Computed values

Compound & System & Method & Result \\
\hline
second intermediate species formed as H3PO4 splits the silicon–oxygen bond of Si(OH)3-OSi(OH)3 (a cluster mimicking SiO2) in aqueous solution & 3 further explicit waters, etchant at 1 mol/L, associative path; at this point: adduct & ωB97M-V/SMD//B3LYP-D4 & Si-O Wiberg bond order (bond to the leaving group) 0.38; intrinsic atomic orbital charge on the central Si 1.89 e; intrinsic atomic orbital charge on the leaving O -0.85 e \\
second transition state in the aqueous cleavage of the Si-O bond of Si(OH)3-OB(OH)3⁻ (a cluster model of borosilicate glass) by HF with H3O⁺ & 3 further explicit waters, etchant at 1 mol/L, its parts already together, associative path; at this point: H transfer & ωB97M-V/SMD//B3LYP-D4 & Si-O Wiberg bond order (bond to the leaving group) 0.72; intrinsic atomic orbital charge on the central Si 1.91 e; intrinsic atomic orbital charge on the leaving O -0.90 e \\
Si(OCH3)2(CH2CH2CH3)–OCH3 in aqueous solution & initial state, bond at the dash not yet attacked & ωB97M-V/SMD//B3LYP-D4 & Si-O Wiberg bond order (bond to the leaving group) 0.74; intrinsic atomic orbital charge on the central Si 1.82 e; intrinsic atomic orbital charge on the leaving O -0.76 e; HOMO energy -10.273 eV; LUMO energy (may be a diffuse state) 1.067 eV \\
third transition state in the aqueous cleavage of the Si-O bond of SiF3-OSO2OH (a cluster model of SiO2 in sulfuric acid) by H3PO4 & 3 further explicit waters, etchant at 1 mol/L, associative path; at this point: Si-O breaks and H transfer & ωB97M-V/SMD//B3LYP-D4 & Si-O Wiberg bond order (bond to the leaving group) 0.39; intrinsic atomic orbital charge on the central Si 1.97 e; intrinsic atomic orbital charge on the leaving O -0.86 e \\